* β-Si3N4(0001) slab terminated by 6.0 NH2 and 6.0 NH per square nanometer of surface, C atom (in a molecule with no bond to the surface; bonded to 3 H and C; one of 2 alike) of intact adsorbed Ru(EtCp)2, 0.67 nm⁻² coverage: HSE06 ΔSCF on r²SCAN+rVV10 geometries (remark: not checked against measurements) core-level C 1s binding-energy shift (relative to C bonded to 3 H and C in gaseous Ru(EtCp)2) -1.16 eV
* clean m-HfO2(-111), C atom (bonded to 3 H and Si; one of 3 alike) of intact adsorbed SiMe3(NMe2), 0.76 nm⁻² coverage: HSE06 ΔSCF on r²SCAN+rVV10 geometries (remark: not checked against measurements) C 1s binding energy shift vs. C bound to 3 H and Si in gas-phase DMATMS 0.25 eV
* bare α-Al2O3(0001), C atom (in C4H10AlO; bonded to 3 H and Al, and to Al of the surface) of reacted AlMe2(OiPr) (split into C4H10AlO (on Al and O) and CH3 (on Al)), coverage 0.73 per nm²: r²SCAN ΔSCF on r²SCAN+rVV10 geometries (remark: not checked against measurements; other products may be lower) chemical shift of the carbon 1s binding energy relative to carbon bound to 3 H and Al in dimethylaluminium isopropoxide vapour 0.18 eV
* clean MgO(100), C atom (bonded to 3 H and N; one of 4 alike) of intact adsorbed Hf(NEtMe)4, 0.71 nm⁻² coverage: r²SCAN ΔSCF on r²SCAN+rVV10 geometries (remark: not checked against measurements) C 1s core-level shift (CLS) vs. C bonded to 3 H and N in gas-phase TEMAH, averaged over 4 such atoms -0.88 eV, initial-state C 1s binding energy shift vs. C bonded to 3 H and N in gas-phase Hf(NEtMe)4, mean of 4 such atoms 0.08 eV, final-state effect on the carbon 1s binding-energy shift relative to carbon bonded to 3 H and N in gas-phase Hf(NEtMe)4, averaged over 4 such sites -0.96 eV
* amorphous SiO2 with 4.1 F atoms/nm², C atom (bonded to 3 H and O) of intact adsorbed Hf(MeCp)2Me(OMe), 0.69 nm⁻² coverage: HSE06 ΔSCF on r²SCAN+rVV10 geometries (remark: not checked against measurements; one small patch, and a learned potential made the glass; the surface is metastable, as it has a lower form; partly dissociated, with a bond stretched by over 18%) core-level C 1s binding-energy shift (relative to C bonded to 3 H and O in gaseous Hf(MeCp)2Me(OMe)) 0.56 eV
* CH3-terminated Si(111) (one CH3 per surface Si atom), C atom (in C2H4; bonded to 2 H and C, and to C of the surface) of reacted C2H4 (turned into C3H7 (with CH3 from the slab, on Si)), 0.87 nm⁻² coverage: HSE06 ΔSCF on r²SCAN+rVV10 geometries (remark: not checked against measurements; other products may be lower) C 1s core-level shift (CLS) from the line of C with bonds to 2 H and to C in gas-phase C2H4 -1.89 eV
* bare Co(0001) surface, C atom (bonded to 3 H and C) of intact adsorbed Pt(MeCp)Me3, 1.19 nm⁻² coverage: r²SCAN ΔSCF on r²SCAN+rVV10 geometries (remark: not checked against measurements; at best metastable, as a reacted form is lower) core-level C 1s binding-energy shift (relative to C bonded to 3 H and C in gaseous Pt(MeCp)Me3, after adding the adsorbate-free surface's work function) -0.62 eV, initial-state part of the C 1s shift (relative to C bonded to 3 H and C in gaseous Pt(MeCp)Me3, after adding the adsorbate-free surface's work function) 1.26 eV, final-state (screening) part of the C 1s shift (relative to C bonded to 3 H and C in gaseous Pt(MeCp)Me3, after adding the adsorbate-free surface's work function) -1.88 eV
* p(2×2) asymmetric-dimer reconstruction of clean Ge(100), C atom (in C2H6Al; bonded to 3 H and Al; one of 2 alike) of the adsorbed product of the step AlMe3 → AlMe2* + Me*, 0.78 nm⁻² coverage: PBEsol ΔSCF on r²SCAN+rVV10 geometries (remark: not checked against measurements; the product may have lower forms) C 1s binding energy shift relative to C bonded to 3 H and Al in gas-phase trimethylaluminum -1.72 eV
* gaseous 2,3-dimethyl-1,3-butadiene (dmbd), C atom (bonded to 3 C; one of 2 alike), isolated molecule: all-electron r²SCAN ΔSCF on r²SCAN+rVV10 geometries C 1s binding energy shift relative to C bonded to 4 H in gas-phase CH4 -0.20 eV
* bare monoclinic ZrO2(-111), C atom (bonded to 3 H and N; C-N 1.46 Å) of intact adsorbed Hf(NMe2)4, coverage 0.75 per nm²: HSE06 ΔSCF on r²SCAN+rVV10 geometries (remark: not checked against measurements) carbon 1s core-electron binding-energy shift relative to C bonded to 3 H and N in gaseous Hf(NMe2)4, averaged over 8 such atoms -0.22 eV
* bare Ir(111) surface, C atom (bonded to H and 2 C, and to Ir of the surface; C-C 1.44 to 1.48 Å, C-surface Ir 2.23 Å) of intact adsorbed RuCp2, 0.98 nm⁻² coverage: PBEsol ΔSCF on r²SCAN+rVV10 geometries (remark: not checked against measurements; partly dissociated, with a bond stretched by over 18%; at best metastable, as a reacted form is lower) vacuum-referenced C 1s binding-energy shift (work function of the adsorbate-free surface added) vs. C bonded to H, 2 C and Ru in gas-phase bis(cyclopentadienyl)ruthenium -0.25 eV
* bare Cu(111) surface, C atom (in C2H6Al; bonded to 3 H and Al; one of 2 alike) of the adsorbed product of the step AlHMe2 → AlMe2* + H*, 1.14 nm⁻² coverage: PBEsol ΔSCF on r²SCAN+rVV10 geometries (remark: not checked against measurements; the product may have lower forms) core-level C 1s binding-energy shift (relative to C bonded to 3 H and Al in gaseous AlHMe2, after adding the adsorbate-free surface's work function) -1.75 eV
* clean In0.5Ga0.5As(110), C atom (bonded to H, O and 2 C) of intact adsorbed iPrOH, 0.69 nm⁻² coverage: r²SCAN ΔSCF on r²SCAN+rVV10 geometries (remark: not checked against measurements; the alloy is an ordered stand-in) shift in C 1s binding energy relative to the C with H, O and 2 C neighbours in gaseous iPrOH -0.39 eV, initial-state part of the C 1s shift (relative to C bonded to H, O and 2 C in gaseous iPrOH) 1.33 eV, final-state (screening) part of the C 1s shift (relative to C bonded to H, O and 2 C in gaseous iPrOH) -1.72 eV
* clean Cu2O(111), C atom (bonded to 3 H and N; one of 2 alike) of intact adsorbed SiMe3(NMe2), 0.81 nm⁻² coverage: HSE06 ΔSCF on r²SCAN+rVV10 geometries (remark: not checked against measurements; another termination may be more stable; the surface is metastable, as it has a lower form) C 1s binding energy shift vs. C bound to 3 H and N in gas-phase DMATMS -0.17 eV
* hydroxylated wurtzite ZnO(10-10) with 3.0 terminal OH, 3.0 bridging OH and 3.0 H2O per nm², C atom (in C4H12NSi; bonded to 2 H, N and C; one of 2 alike) of the adsorbed product of the step O-H* + SiH2(NEt2)2 → O-SiH2(NEt2)* + HNEt2, 0.75 nm⁻² coverage: r²SCAN ΔSCF on r²SCAN+rVV10 geometries (remark: not checked against measurements; the product may have lower forms) shift in C 1s binding energy relative to C bonded to 2 H, N and C in gas-phase SiH2(NEt2)2 (BDEAS) -1.08 eV, initial-state part of the C 1s shift (relative to C bonded to 2 H, N and C in gaseous SiH2(NEt2)2) -0.11 eV, final-state (screening) part of the C 1s shift (relative to C bonded to 2 H, N and C in gaseous SiH2(NEt2)2) -0.97 eV
* clean InP(110), C atom (bonded to 3 H and Si; one of 3 alike) of intact adsorbed SiMe3Cl, 0.68 nm⁻² coverage: r²SCAN ΔSCF on r²SCAN+rVV10 geometries (remark: not checked against measurements) C 1s binding energy shift relative to C bonded to 3 H and one Si in gas-phase SiMe3Cl -0.26 eV, ΔBE_initial(C 1s) vs. C bonded to 3 H and Si in gas-phase SiMe3Cl 0.84 eV, final-state component of the C 1s XPS shift relative to C with 3 H and Si neighbors in gaseous chlorotrimethylsilane -1.10 eV
* bare W(110), C atom (bonded to 2 C and F, and to W of the surface; one of 2 alike) of intact adsorbed hexafluorobutadiene, coverage 0.88 per nm²: r²SCAN ΔSCF on r²SCAN+rVV10 geometries (remark: not checked against measurements; at best metastable, as a reacted form is lower) core-level C 1s binding-energy shift (relative to C bonded to 2 C and F in gaseous C4F6, after adding the adsorbate-free surface's work function) -3.36 eV, initial-state part of the C 1s shift (relative to C bonded to 2 C and F in gaseous C4F6, after adding the adsorbate-free surface's work function) 0.11 eV, final-state (screening) part of the C 1s shift (relative to C bonded to 2 C and F in gaseous C4F6, after adding the adsorbate-free surface's work function) -3.47 eV
* amorphous Si2N2O with 1.7 NH2, 3.4 OH and 3.4 NH per nm², C atom (in C2HF3O2; bonded to 2 O and C, and to N of the surface) of reacted CF3COOH (inserted into a surface Si-N bond), coverage 0.85 per nm²: r²SCAN ΔSCF on r²SCAN+rVV10 geometries (remark: not checked against measurements; one small patch, and a learned potential made the glass; the surface is metastable, as it has a lower form; other products may be lower) C 1s core-level shift (CLS) from the line of C with bonds to 2 O and to C in gas-phase CF3COOH -1.62 eV, ΔBE_initial-state(C 1s) vs. C bonded to 2 O and C in CF3COOH(g) 0.26 eV, relaxation contribution to the C 1s chemical shift, referenced to carbon bonded to 2 O and one C in the free CF3COOH molecule -1.88 eV
* SiO2/4H-SiC structure with polar interfaces, C atom (bonded to 2 H at 1.08 to 1.10 Å and 2 Si at 1.95 to 1.98 Å; bonded to the added H; 0.7 Å into the amorphous SiO2 from the interface at the Si face (0001) of 4H-SiC) at interstitial H (charge +1; 1.1 Å into the amorphous SiO2 from the interface at the Si face (0001) of 4H-SiC) in a stack: r²SCAN ΔSCF on HSE06 geometries (remark: atoms' shifts narrowly missed their lab check; one small model of the interface; includes this model's interface dipole) C 1s binding energy minus its average over interior sites of the 4H-SiC without the defect 0.97 eV
* clean rutile-TiO2(110) slab, C atom (in CH3; bonded to 3 H, and to Ti of the surface) of the adsorbed product of the step AlMe3 → AlMe2* + Me*, 0.87 nm⁻² coverage: PBEsol ΔSCF on r²SCAN+rVV10 geometries (remark: not checked against measurements; the product may have lower forms) C 1s binding energy shift relative to C bonded to 3 H and Al in gas-phase trimethylaluminum -1.19 eV
* AlN(10-10) with coadsorbed NH2 and H, one on each first-layer Al and N atom, respectively, C atom (bonded to 3 H and Ga; C-Ga 1.98 Å) of intact adsorbed GaMe3, 1.08 nm⁻² coverage: PBEsol ΔSCF on r²SCAN+rVV10 geometries (remark: not checked against measurements) C 1s XPS chemical shift vs. gas-phase Ga(CH3)3 (C bonded to 3 H and Ga) -2.24 eV
* 4H-SiC, complex formed by substitutional Be on the Si site and a F interstitial defect, 4H polytype, charge -1, on the Si site with 4 C at 1.89 to 1.90 Å, atom: C with 1 F at 1.46 Å and 3 Si at 1.86 to 1.88 Å, 1.5 Å from the defect: PBEsol ΔSCF on r²SCAN geometries (remark: such values missed their lab check) carbon 1s core-electron binding energy minus its value at the same site in the defect-free lattice 1.51 eV, C 1s core-level binding energy shift relative to the average over C sites in the perfect crystal 1.48 eV
* bare GaN(10-10), C atom (in C3H7O; bonded to H, O and 2 C) of reacted iPrOH (split into C3H7O (on Ga) and H (on N)), coverage 1.01 per nm²: PBEsol ΔSCF on r²SCAN+rVV10 geometries (remark: not checked against measurements; other products may be lower) shift in C 1s binding energy relative to the C with H, O and 2 C neighbours in gaseous iPrOH -1.70 eV
* amorphous InGaZnO4 with 6.9 OH per nm², C atom (in C7H12NOZr; bonded to H, 2 C and Zr; one of 5 alike) of the adsorbed product of the step O-Zr(C5H5)(NMe2)2* + H2O → O-Zr(C5H5)(NMe2)(OH)* + HNMe2 (earlier: ZrCp(NMe2)3 binds at O-H and loses NMe2 as HNMe2), coverage 0.86 per nm²: HSE06 ΔSCF on r²SCAN+rVV10 geometries (remark: not checked against measurements; one small patch, and a learned potential made the glass; the surface is metastable, as it has a lower form; the product may have lower forms) carbon 1s core-level binding-energy shift relative to carbon bonded to H, 2 carbon and Zr in gaseous cyclopentadienyltris(dimethylamino)zirconium -0.67 eV